F migration along the Σ9 (114)[1-10] symmetric tilt GB of bcc Mo
functional: RPBE
remark: the same calculation in r2SCAN missed its lab check
barrier to interstitial diffusion of F along [1-10]: 0.76 eV
barrier to interstitial diffusion of F along [22-1]: 2.85 eV